First-principles data

When an As vacancy with added F near the interface of Al2O3 on As-terminated In0.5Ga0.5As(001) (1.1 Å into the In0.5Ga0.5As from interface 1, the upper As-terminated (001) face of In0.5Ga0.5As against Al2O3) is calculated with TASK (remark: one site in one model; the same calculation in HSE06 missed its lab check), the E(+2/0) − E<sub>V</sub>, with E<sub>V</sub> of In<sub>0.5</sub>Ga<sub>0.5</sub>As is 0.37 eV.